According to PBEsol, TaZn2 [Fd-3m] has a bulk modulus of 179 GPa. At the GFN1-xTB (tight binding) level, rhombohedral Al4NP2As [R3m] shows a bulk modulus of 71 GPa. According to PET-OMAD-S (machine-learned potential), TiNbGe2Si2 [F222] has a bulk modulus of 142 GPa. Experimentally, InAs (F-43m) has a bulk modulus of 58 GPa (300 K). At the MACE-MPA-0+D3(BJ) (machine-learned potential) level, WZ InAs shows a bulk modulus of 58 GPa.